Calculated properties

r²SCAN run on LiIrCuZn3 (No. 156), (11-20) surface plane (remark: on (11−20), next to Ir) finished: kinetic barrier to dissociative adsorption of CH4 gas with the r2SCAN meta-GGA = 0.77 eV, Ea(CH4* dissociation, r2SCAN) = 0.88 eV, transition-state energy ETS for dissociative adsorption of CH4 (r²SCAN) = 0.77 eV, r2SCAN energy of CH4 fragments coadsorbed on neighboring sites = 0.23 eV
r2SCAN+rVV10 run on HgCdSnGeAs4 (No. 82) finished: rigidity modulus = 25 GPa, Young's modulus = 65 GPa
r2SCAN+U+rVV10 run on WO3 (P21/c) finished: mass per unit volume = 7.57 g/cm^3, energy above the lowest-energy combination of other phases = -64 meV/atom; vs experiment: WO3 (triclinic, P-1): density = 7.16 g/cm³
r²SCAN run on Ni2ZnGa (Fm-3m), (110) surface, no spin finished: specific surface energy = 1.5 J/m²